monoclinic HfO2 in P21/c, Nb on Hf's site next to S on O's site, charge -1, spin 1, on the O site with 3 Hf at a mean 2.08 Å, about C1 symmetry, nucleus: O with 3 Hf at 2.12 to 2.23 Å and 1 Nb at 2.17 Å, 2.17 Å from the atom with the most spin; r²SCAN on HSE06 geometries (remark: the sign means little, as η is near 1); e²qQ/h for ¹⁷O -0.60 MHz